compound & space group & theory & ΔH$_f$ [eV atom⁻¹] \\
\hline
Sr-Pt-Al-Sn compound SrPt$_2$Al$_4$Sn & P4mm & PBE & -0.8 \\
Cd$_2$GeSi$_3$As$_4$ & P1 & r²SCAN & -0.1 \\